Calculations on the Mg_Y× defect (12-fold site) in MgSn₂Y (space group I4̄2m) (32-site supercell, all Δμ = 0 relative to the elemental phases) with HSE06 (remark: doubtful: it includes the strain energy of another functional's geometry) yield a defect formation enthalpy ΔH_f of 2.46 eV.

With r2SCAN, we obtain for W2IrPt (space group P4/mmm) a DOS near E_F (about ±0.2 eV) of 0.545 states/eV per atom and an average v_F of 5.162 10⁵ m/s.